Compound  Space group  Method  ΔE_mix vs. Amm2 InAl3P2As2 and Amm2 InAl3P2Sb2 [meV/atom]
InAl3P2SbAs  Amm2  r2SCAN0  33.79